First-principles data

Formula  Space group  Theory  Remark  Result
Gd2CrSiO8  I-4m2  r2SCAN meta-GGA  the magnetic order is undecided  magnetization M 0.0 Bohr magnetons per atom
I12 Mg3 Sb2 Sn3  No. 156  r2SCAN meta-GGA  -  optical dielectric constant calculated with r2SCAN 6.01